PrMgNi4H4 (Pmn2_1, no. 31) | r2SCAN meta-GGA | cell volume per atom: 10 Å^3/atom
fluorite-type FeSi2 | r2SCAN meta-GGA | Fe–Si nearest-neighbor distance: 2.33 Å
LaO(NO3) (Pcca, no. 54) | r2SCAN+rVV10 | electron effective mass along c: 5.5 m_0 | effective mass of electrons along the crystallographic a axis: 12 m_0
BaRu2Xe5F22 (Fmmm, no. 69) | r2SCAN shifted to the HSE06 gap | n(0): 1.68 | high-frequency relative permittivity: 2.81 | refractive index at a wavelength of 589 nm: 1.71 | Δn(λ → ∞): 0.207 | birefringence at a wavelength of 589 nm: 0.225 | Vd: 25
Ti3NbSe8 (R-3m) | r2SCAN+rVV10 | resistivity–mean free path product along the worst axis: 137 ×10⁻¹⁶ Ω m²
C11H18N2O3S2 (P-1, no. 2) | r2SCAN+SOC | spin splitting of the valence band: 0.00 meV | spin-splitting coefficient αVB: 0.00 eV Å | conduction-band spin splitting: 0.00 meV | CB spin-splitting coefficient α: 0.00 eV Å
Li4Cu3Cr3Te2O16 (P1, no. 1) | r2SCAN+U | μ_0M_s: 0.12 T
C14H10F2N2O2 (P2_1/c, no. 14) | r2SCAN+rVV10 | H–N nearest-neighbor distance: 1.02 Å | C–H nearest-neighbor distance: 1.08 Å | C–O nearest-neighbor distance: 1.24 Å | C–F nearest-neighbor distance: 1.35 Å | NN C–C separation: 1.38 Å
Ta4CN (C2/m, no. 12) | r2SCAN meta-GGA | stiffness coefficient c11: 495 GPa | stiffness coefficient c12: 146 GPa | stiffness coefficient c13: 219 GPa | stiffness coefficient c22: 474 GPa | stiffness coefficient c23: 208 GPa | stiffness coefficient c33: 416 GPa
Ca2Sb (I4/mmm, no. 139) | r2SCAN+rVV10 | number of electrons in occupied 5s states per Sb atom: 1.8 | band center ε_5s − E_VBM of occupied Sb states: -9.16 eV | number of electrons in occupied 5p states per Sb atom: 5.0 | band center ε_5p − E_VBM of occupied Sb states: -2.29 eV
Ba4YRe2O12 (R-3m) | r2SCAN meta-GGA | plasma energy ħω_p: 0.77 eV | √⟨v_F²⟩: 1.18 ×10⁵ m/s | resistivity–mean free path product (ρλ): 105 ×10⁻¹⁶ Ω m² | smallest principal plasma frequency: 0.70 eV | maximum Drude plasma frequency: 0.81 eV | resistivity × MFP along the best axis: 101 ×10⁻¹⁶ Ω m²
LaZn2P2 (P-3m1, no. 164) | r2SCAN meta-GGA | plasma energy ħω_p: 4.00 eV | √⟨v_F²⟩: 5.73 ×10⁵ m/s | resistivity–mean free path product (ρλ): 18.1 ×10⁻¹⁶ Ω m² | smallest principal plasma frequency: 1.56 eV | maximum Drude plasma frequency: 4.77 eV | resistivity × MFP along the best axis: 12.9 ×10⁻¹⁶ Ω m²
Sr3AlGe3 (C2/m, no. 12) | r2SCAN meta-GGA | average net Bader charge per Sr atom: 1.31 e | average net Bader charge per Al atom: 1.11 e | average net Bader charge per Ge atom: -1.68 e
Zr2MnRu5B2 (P4/mbm, no. 127) | r2SCAN meta-GGA | cell volume per atom: 13 Å^3/atom
GeWF6 (R-3, no. 148) | r2SCAN+U | calculated density: 5.11 g/cm³
Ca2Ag7 (Cmcm, no. 63) | r2SCAN meta-GGA (remark: metallic, and in good metals electrons carry most of the heat) | bulk/shear modulus ratio: 2.71 | longitudinal wave velocity: 3.76 km s⁻¹ | transverse sound velocity: 1.87 km s⁻¹ | Debye sound velocity vD: 2.10 km s⁻¹ | Debye temp.: 228 K | κ_min: 0.56 W m⁻¹ K⁻¹